crystal & symmetry & system & functional & remark & result \\
\hline
NbWS$_4$ & Cm & - & r2SCAN & - & density of states within about 0.4 eV of the Fermi level 0.354 states/eV per atom \\
Pt2S3Se & - & neutral S-on-Se antisite in a sheet, 36-atom cell & WC & doubtful & ionization energy 6.1 eV \\
La2NiCuGe2 & P-6m2 & (11-20) surface, 4.2 Å film & r2SCAN+rVV10 & - & surface energy 1.4 J/m2 \\
Rb2CuAuIBr5 & Fmm2 & - & r2SCAN & - & hole mass (harmonic mean over directions) 0.277 m_e \\
Pt5Ni4 & C2/m & - & PET-OMat-S (machine-learned potential) & - & volume 14 Å³/atom \\
CdIn2SnAs2P2 & Fmm2 & - & TASK & - & mean electron mass 0.07 m_e \\
Li2PbO3 & C2/c & (010) surface, 4.6 Å film & PBEsol & - & electron affinity 4.3 eV \\
V$_6$PtAl & Pm$\bar{3}$ & neutral antisite Al on the Pt sublattice ($\mathrm{Al_{Pt}}$), periodic cell with 32 atoms & r2SCAN & - & density of states within about 0.4 eV of the Fermi level 1.081 states/eV per atom \\
Pt$_4$Cu$_3$ & I4/mmm & - & r2SCAN+SOC & doubtful: it includes the strain energy of another functional's geometry & energy of formation -0.1 eV/atom \\
SrCaIrAuIn$_4$ & P1 & - & PET-OMat-S (machine-learned potential) & - & shear modulus (Hill average) 22.42 GPa; Young's modulus (Hill average) 59.34 GPa; highest zone-centre vibration of the computed cell 164.2 cm⁻¹; energy of mixing from Sr2IrAuIn4 and Ca2IrAuIn4 in the Amm2 structure 3.569 meV/atom; Poisson's ratio (Hill average) 0.323; longitudinal speed of sound in a polycrystal 3.230 km/s \\
Co$_2$MoSi$_3$ & R3m & Sb at the Si position ($\mathrm{Sb_{Si}}$) (site 1 of 3), 1-in-12 replacement & HSE06 & - & calculated widest gap near the Fermi level 0.512 eV; calculated gap between filled and empty levels 0.000 eV \\
AuAl & Pnma & Tl at the Al position ($\mathrm{Tl_{Al}}$), 25% Tl-doped & vdW-DF3-opt1 & - & density of states within about 0.4 eV of the Fermi level 0.271 states/eV per atom \\
Mo$_{12}$PtGe$_3$ & Pmmm & - & OFR2 & - & density of states within about 0.4 eV of the Fermi level 0.533 states/eV per atom \\
Ba$_2$LiAgHfS$_5$ & P$\bar{1}$ & - & PBEsol & doubtful: the cell and its end members may not have kept one structure & energy of mixing from Ba2Li2HfS5 and Ba2Ag2HfS5 in the C2/m structure -1.920 meV/atom \\
EuFe4P12 & Im-3 & Cr substituting for Fe, 1 in 8 & PBEsol & - & substitution energy 1.4 eV \\
Sn$_6$Si$_5$C & Cm & Co at the Si position ($\mathrm{Co_{Si}}$) (site 5 of 5), 1-in-15 replacement & N12 & - & density of states within about 0.4 eV of the Fermi level 0.184 states/eV per atom \\
PtNi2Al3 & P-3m1 & (10-10) surface, 10.8 Å film & HSE06 & doubtful: it includes the strain energy of another functional's geometry & surface energy 1.9 J/m2 \\
NbRuGe (11$\bar{2}$0) surface & P$\bar{6}$m2 & 10.6-Å-thick slab & r2SCAN & - & work function 4.4 eV \\
Ti5Mo3C2N2 & C2 & neutral Ti vacancy (site 1 of 4), 36-atom cell, from the pure elements & PET-OMAD-S (machine-learned potential) & - & defect formation energy 3.8 eV \\
Sr3NBi & Pm-3m & Ge substituting for N, 1 in 7 & r2SCAN & - & substitution energy 3.1 eV \\
KAg$_3$ZrSe$_4$ & P$\bar{4}$3m & - & PBEsol & - & volume 29 Å³/atom \\
Cu2Ti3O8 & C2/m & - & M08-SO & not the ground state & calculated widest gap near the Fermi level 7.234 eV; calculated gap between filled and empty levels 7.234 eV; largest spin moment on one atom 0.834 μB \\
Mo3Ru & Pm-3n & - & PBEsol+DMFT & - & largest lasting moment of a d shell in the paramagnet 0.155 μB; largest instantaneous moment of a d shell 1.770 μB \\
Si$_5$C$_3$ (11$\bar{2}$0) surface & P3m1 & 7.9-Å-thick slab & MS-PBEl & - & density of states within about 0.2 eV of the Fermi level 0.228 states/eV per atom \\
NbMnAu2 & P4/mmm & neutral Nb interstitial, 32-atom cell & PBEsol & doubtful & largest shift of a host atom 2.544 Å \\
SrLaPd2As2 & P-3m1 & Ba substituting for Sr, 1 in 4 & SevenNet-l3i5 (machine-learned potential) & - & substitution energy 0.1 eV \\
K$_2$ThAu$_2$Te$_4$ & C2/m & neutral antisite Au on the Th sublattice ($\mathrm{Au_{Th}}$), supercell size: 36 atoms, reference: pure elements & SCAN+rVV10 & doubtful: it includes the strain energy of another functional's geometry & defect formation energy 5.9 eV \\
BaMnWO$_6$ & P312 & neutral O vacancy defect ($\mathrm{Vac_{O}}$), supercell size: 27 atoms, reference: pure elements & MS-B86bl & doubtful: it includes the strain energy of another functional's geometry & defect formation energy 3.0 eV \\
MgZrSb & - & (100)-oriented film, film thickness ~11 Å, plane indexed on the ordered lattice & HSE06 & - & calculated band gap 0.0 eV \\
SrRhZn & Pnma & - & PET-OMat-S (machine-learned potential) & - & lowest optical phonon at the zone centre (negative if imaginary) 58.76 cm⁻¹ \\
MnAg$_4$Au$_4$Cu$_2$ & Cm & - & MACE-MPA-0 (machine-learned potential) & - & volume 17 Å³/atom \\
Ru5Rh & C2/m & neutral Ru vacancy (site 5 of 5), 36-atom cell & r2SCAN & - & mean outward shift of the defect site's first shell of neighbours -0.016 Å; largest shift of a host atom 0.047 Å \\